Task: estimate the r²SCAN result for LaRuPtSi2 (space group P4/nmm).
Answer: incompressibility 150 GPa

Task: estimate the r²SCAN result for ZnSi3C2N2 (space group P-4m2, no. 115).
Answer: optical dielectric constant calculated with r2SCAN 5.66